Calculated properties

Q: What does r2SCAN meta-GGA give for rhombohedral Ga2Fe3 [R-3m]?
A: The 3d orbital population per Fe atom (occupied states) is 6.8, the centre of gravity of the occupied Fe 3d states with respect to the Fermi energy is -2.42 eV, the 4s orbital population per Ga atom (occupied states) is 1.3, the centre of gravity of the occupied Ga 4s states with respect to the Fermi energy is -6.57 eV, the 4p orbital population per Ga atom (occupied states) is 2.3 and the centre of gravity of the occupied Ga 4p states with respect to the Fermi energy is -3.33 eV.

Task: estimate the r2SCAN meta-GGA result for Sm3MnAlS7 [P63].
Answer: 5d orbital population per Sm atom (occupied states) 1.8, 3d orbital population per Mn atom (occupied states) 5.3, mean energy of the filled manganese 3d states measured from the valence band edge -2.71 eV, 3p orbital population per Al atom (occupied states) 1.6, 3p orbital population per S atom (occupied states) 4.8 and mean energy of the filled sulfur 3p states measured from the valence band edge -2.76 eV

Q: What does r²SCAN+rVV10 give for rhombohedral Bi3SnLa8Te4 [R-3m]?
A: The 5d orbital population per La atom (occupied states) is 2.1, the 4f orbital population per La atom (occupied states) is 0.2, the centre of gravity of the occupied La 4f states with respect to the Fermi energy is -1.89 eV, the 5s orbital population per Sn atom (occupied states) is 1.4, the centre of gravity of the occupied Sn 5s states with respect to the Fermi energy is -6.93 eV and the 5p orbital population per Sn atom (occupied states) is 3.0.

Q: What does r2SCAN meta-GGA give for trigonal InMn8Ta3 [P3m1]?
A: The 5d orbital population per Ta atom (occupied states) is 4.1, the centre of gravity of the occupied Ta 5d states with respect to the Fermi energy is -2.24 eV, the 3d orbital population per Mn atom (occupied states) is 5.8, the centre of gravity of the occupied Mn 3d states with respect to the Fermi energy is -2.61 eV, the 5s orbital population per In atom (occupied states) is 1.2 and the centre of gravity of the occupied In 5s states with respect to the Fermi energy is -6.91 eV.

Task: estimate the r2SCAN meta-GGA result for rhombohedral Sc8PSe4S3 [R-3m].
Answer: 3p orbital population per S atom (occupied states) 4.7 and centre of gravity of the occupied S 3p states with respect to the Fermi energy -5.76 eV

Task: estimate the r2SCAN meta-GGA result for cubic AlNbMn2 [Fm-3m].
Answer: 3d orbital population per Mn atom (occupied states) 5.7, centre of gravity of the occupied Mn 3d states with respect to the Fermi energy -2.62 eV, 4d orbital population per Nb atom (occupied states) 4.5, centre of gravity of the occupied Nb 4d states with respect to the Fermi energy -2.35 eV, 3p orbital population per Al atom (occupied states) 2.7 and centre of gravity of the occupied Al 3p states with respect to the Fermi energy -3.02 eV

Q: What does r2SCAN meta-GGA give for Pr2MoB2O9 [P-1]?
A: The 2p orbital population per O atom (occupied states) is 4.8 and the mean energy of the filled oxygen 2p states measured from the valence band edge is -2.48 eV.

Task: estimate the r2SCAN meta-GGA result for Pd6Pt2Al [P42/mnm].
Answer: 4d orbital population per Pd atom (occupied states) 9.3, centre of gravity of the occupied Pd 4d states with respect to the Fermi energy -2.76 eV, 5d orbital population per Pt atom (occupied states) 9.0, centre of gravity of the occupied Pt 5d states with respect to the Fermi energy -3.10 eV, 3p orbital population per Al atom (occupied states) 2.0 and centre of gravity of the occupied Al 3p states with respect to the Fermi energy -4.31 eV

Q: What does r2SCAN meta-GGA give for tetragonal Zn5HfMg4 [P4/mmm]?
A: The 5d orbital population per Hf atom (occupied states) is 3.8, the centre of gravity of the occupied Hf 5d states with respect to the Fermi energy is -1.97 eV, the 3d orbital population per Zn atom (occupied states) is 10 and the centre of gravity of the occupied Zn 3d states with respect to the Fermi energy is -7.67 eV.

Task: estimate the r2SCAN meta-GGA result for cubic GaRhFeTi [F-43m].
Answer: 4s orbital population per Ga atom (occupied states) 1.2, centre of gravity of the occupied Ga 4s states with respect to the Fermi energy -7.94 eV, 4p orbital population per Ga atom (occupied states) 2.5 and centre of gravity of the occupied Ga 4p states with respect to the Fermi energy -3.98 eV

Task: estimate the r2SCAN meta-GGA result for RhPtAuIn [F-43m].
Answer: 5s orbital population per In atom (occupied states) 1.2, centre of gravity of the occupied In 5s states with respect to the Fermi energy -6.44 eV, 5p orbital population per In atom (occupied states) 2.1 and centre of gravity of the occupied In 5p states with respect to the Fermi energy -4.09 eV

Q: What does r²SCAN+rVV10 give for TlSe-type InTlS2?
A: The 6s orbital population per Tl atom (occupied states) is 1.8, the mean energy of the filled thallium 6s states measured from the valence band edge is -4.44 eV, the 6p orbital population per Tl atom (occupied states) is 0.9, the 5s orbital population per In atom (occupied states) is 0.9, the mean energy of the filled indium 5s states measured from the valence band edge is -6.42 eV and the 5p orbital population per In atom (occupied states) is 1.5.

Q: What does r2SCAN meta-GGA give for tetragonal Sn4Cu2NbTi [P4mm]?
A: The 3d orbital population per Ti atom (occupied states) is 3.1, the centre of gravity of the occupied Ti 3d states with respect to the Fermi energy is -1.48 eV, the 4d orbital population per Nb atom (occupied states) is 4.6, the centre of gravity of the occupied Nb 4d states with respect to the Fermi energy is -2.15 eV, the 3d orbital population per Cu atom (occupied states) is 9.7 and the centre of gravity of the occupied Cu 3d states with respect to the Fermi energy is -3.33 eV.

Task: estimate the r²SCAN+rVV10 result for monoclinic C10H22N2O [C2/c].
Answer: 2p orbital population per N atom (occupied states) 3.9 and mean energy of the filled nitrogen 2p states measured from the valence band edge -4.02 eV

Q: What does r²SCAN+rVV10 give for C16H10AgClN2O4 [Pc]?
A: The 2p orbital population per N atom (occupied states) is 3.5, the mean energy of the filled nitrogen 2p states measured from the valence band edge is -5.02 eV, the 1s orbital population per H atom (occupied states) is 0.7, the mean energy of the filled hydrogen 1s states measured from the valence band edge is -5.78 eV, the 3p orbital population per Cl atom (occupied states) is 1.4 and the mean energy of the filled chlorine 3p states measured from the valence band edge is -8.21 eV.

Task: estimate the r2SCAN meta-GGA result for Rh2GaAl8 [C2/m].
Answer: 3p orbital population per Al atom (occupied states) 2.0 and centre of gravity of the occupied Al 3p states with respect to the Fermi energy -4.29 eV